Compound & Case & Functional & Remark & C_Q(⁷¹Ga) [MHz] \\
\hline
a-InGaZnO4 at a low density of 5.24 g/cm³ & Ga atom (bonded to 4 O; 3.88 Å from the defect) at an O vacancy (charge 0; the missing O was bonded to 2 Ga and 1 Zn; nearest metals Ga at 1.7 Å, Ga at 1.8 Å, Zn at 1.9 Å, Zn at 2.9 Å and Zn at 3.6 Å) & HSE06 on r2SCAN geometries & such values missed their lab check; a learned potential made the glass & -7.9 \\